Computed values

Compound & Space group & System & Theory & Remark & Magnetic moment per atom [Bohr magnetons per atom] \\
\hline
Mn2IrRu2PtAl2 & P-4m2 & - & HSEsol & - & 0.94 \\
BaMn2As2O & P4/mmm, tetragonal & parallel spin alignment & MS-B86bl & - & 1.20 \\
CrAu2 & Pnma, orthorhombic & under an applied pressure of 12 GPa & TASK & - & 0.00 \\
Mn2Co5Si & Pbam, orthorhombic & - & PBEsol & doubtful: it relaxed to a cell whose proportions differ from the given one's by over 8% & 0.91 \\
BaLaMn2S5 & P4/mmm, tetragonal & under an applied pressure of 8 GPa & PBEsol+SOC & - & 0.72 \\
trirutile Ta2VO6 & - & ε_biax = +2% in the (100) plane & LAK & not the ground state & 0.33 \\
NiTa2Br12 & P-1, triclinic & - & HSE06 & - & 0.13 \\
Ni2Pd2Cu & Cmcm, orthorhombic & - & PBEsol & - & 0.35 \\
VCrPt6 & P4/mmm, tetragonal & - & PBEsol & - & 0.48 \\
CrMnPt4Al2 & P4mm & - & AM05 & - & 0.00 \\
OsSe2Br12 & C2/m & - & optB88-vdW & - & 0.13 \\
Co5Cu & P2/m & -3% biaxial strain in the (010) plane & PBEsol & - & 1.29 \\
CoPt2Cu2 & P-3m1 & +2.4% uniaxial strain along [0001], other dimensions held & r2SCAN & - & 0.48 \\
Ce2O3 & P-3m1 & - & rVV10+SOC & - & 0.39 \\
VRu4Ge3 & I4/mmm & - & r2SCAN & - & 0.11 \\
MnCo8 & I4/mmm & - & PBEsol & - & 1.79 \\